DFT results

r²SCAN+rVV10 predicts that GaLaSe2 [R-3m, No. 166] has a net moment of 0.00 μB/atom.
a fit to the RPA's screening (on r²SCAN's bands) gives K4CdAs2 [R-3m] an inverse range of the screening of 1.03 Å⁻¹.